DFT results

Within r2SCAN, La21Mn8Sn7C12 [Fm-3m] (remark: the magnetic order is undecided) is found to have a net magnetic moment μ of 0.0 μB/atom.